First-principles data

r2SCAN meta-GGA gives LiCd2 (space group Cmcm) a theoretical bandgap of 0.00 eV.
r2SCAN meta-GGA predicts that Os2IrAl5 (space group P4/mmm) (no spin) has a theoretical bandgap of 0.00 eV.
an optimally tuned hybrid with spin-orbit coupling gives LiSrSb (space group P63/mmc) a theoretical bandgap of 1.44 eV.
HSE06 hybrid DFT predicts that AuAsTe (space group Pca21) has a theoretical bandgap of 0.82 eV.
HSE06 hybrid DFT gives Bi2Sn2Te5 (space group P-3m1) a theoretical bandgap of 0.80 eV.
HSE06+D3 gives WO2I2 (space group C2/c) a theoretical bandgap of 0.69 eV.
r2SCAN+rVV10 gives K3TaS4 (space group I-43m) a theoretical bandgap of 2.83 eV.
HSE06 hybrid DFT gives Sn2Mo3O8 (space group R3m) a theoretical bandgap of 2.03 eV.
HSE06 hybrid DFT predicts that K3As7 (space group R3) has a theoretical bandgap of 2.04 eV.
HSE06 hybrid DFT predicts that Zn2SnSe4 (space group I-4) has a theoretical bandgap of 1.79 eV.
HSE06 hybrid DFT predicts that LiMnO2 (space group P21/c) has a theoretical bandgap of 3.15 eV.
HSEsol gives PdHfSe2 (space group P-3m1) a theoretical bandgap of 0.00 eV.
HSE06 hybrid DFT predicts that K2MgHfS4 (space group P2/m) has a theoretical bandgap of 2.31 eV.
r2SCANh predicts that cubic Rb2Se has a theoretical bandgap of 2.72 eV.
r2SCAN+rVV10 predicts that Ag2SnTe3 (space group P-3m1) has a theoretical bandgap of 0.00 eV. Measurements on Ag2SnTe3 (phase not stated) find a band gap of 0.08 eV (thermal gap, transport).
DD-r2SCANH predicts that β-Li2TiO3 has a theoretical bandgap of 5.63 eV.